DFT results

Ga-site W with added H close to the a-Al2O3/a-InGa3Zn2O8 interface, 6.4 Å from interface 1 on the amorphous InGa3Zn2O8 side / r2SCAN meta-GGA (remark: one site in one model; shallow levels aren't counted; includes a wider rearrangement of the stack) / q for E_VBM ≤ EF ≤ E_CBM in a-InGa3Zn2O8: 4 e